Computed values

crystal	symmetry	case	observed	functional	result
rock-salt strontia	Fm$\bar{3}$m, No. 225	+1.6% biaxial strain in the (001) plane	unstrained SrO (Fm-3m): electronic permittivity = 3.31 (square of refractive index), refractive index = 1.87 (at 589.3 nm, 293 K)	DFT-r2SCAN	min. optical phonon freq. at Γ (imag. as negative) 179.7 cm⁻¹; average ε$_{∞}$ 3.505; isotropically averaged refractive index n(λ → ∞) 1.872; optical anisotropy Δn (n$_{e}$ − n$_{o}$) 0.004
InYO$_{2}$	R$\bar{3}$m, No. 166	-	-	DFT (LDA)	min. optical phonon freq. at Γ (imag. as negative) 48.36 cm⁻¹